Calculations on rhombohedral GeSc₂TiO₆ (R3) (biaxially strained by +1% in the (0001) plane) with LDA yield a CBM effective mass of 2.44 m_0. With WC, we obtain for monoclinic Ge₃Hf₃N₈ (Pm) a CBM effective mass of 0.44 m_0. With PBEsol, we obtain for monoclinic ordered Hf₀.₂₅Zr₀.₅Ti₀.₂₅O₂ (C2/m) a CBM effective mass of 1.07 m_0. Calculations on orthorhombic ordered Cd₀.₇₅Zn₀.₂₅S₀.₅Se₀.₅ (Cmm2) with PBEsol+SOC yield a CBM effective mass of 0.09 m_0. Calculations on orthorhombic perovskite strontium stannate (Pnma) with PBE yield a CBM effective mass of 0.40 m_0. Calculations on monoclinic ordered Zr₀.₅Ti₂.₅N₂O₃ (Cm) (biaxially strained by +0.5% in the (001) plane) with PBE yield a CBM effective mass of 1.29 m_0. Calculations on tetragonal Pb₃Zr₂O₇ (I4/mmm) with WC yield a CBM effective mass of 0.40 m_0. With PBE, we obtain for trigonal MgCd₂Se₂Te (P3m1) a CBM effective mass of 0.09 m_0. Calculations on a two-dimensional (2D) nanosheet of ordered HfSe₀.₂₅S₁.₇₅ with rVV10 yield a CBM effective mass of 0.41 m_0. With r²SCAN, we obtain for orthorhombic ordered Zr₀.₅Ti₀.₅O₂ (Cmmm) (biaxially strained by -2% in the (001) plane) (remark: doubtful) a CBM effective mass of 0.99 m_0. With r²SCAN, we obtain for tetragonal PbHfN₂ (P4/nmm) (in the PbTiN₂ lattice) a CBM effective mass of 0.22 m_0. Calculations on Al4As3Sb (R3m) with LDA (remark: doubtful) yield a CBM effective mass of 0.32 m_0.